DFT results

crystal  space group  system  functional  result
HfZrIr4Zn2  I-4m2, no. 119  -  TM  mean density of states in a window of roughly ±0.4 eV centred on EF 0.327 states/eV per atom
NbMnCoGa(110) surface  F-43m, no. 216  slab thickness = 4.2 Å  LDA  mean density of states in a window of roughly ±0.2 eV centred on EF 1.116 states/eV per atom; spin polarisation in the vicinity of the Fermi level -52.02 %; maximum atom-resolved spin moment 1.881 μ_B
PtSe  P42/m, no. 84  -  GFN1-xTB (tight binding)  cell volume per atom 20 Å³/atom
MgMnSi  P4/nmm  (100) surface, 9.5 Å film  HSEsol  calculated bandgap energy 0.0 eV